Calculated properties

ZrNb2WN4 in P3m1, (11-20) surface plane, film 4.5 angstroms in thickness; r2SCAN meta-GGA; surface energy 2.3 J/m²
TiMnIrGe in F-43m, (110) surface plane, film 4.2 angstroms in thickness; DFT (PBEsol) (remark: doubtful); surface energy 2.0 J/m²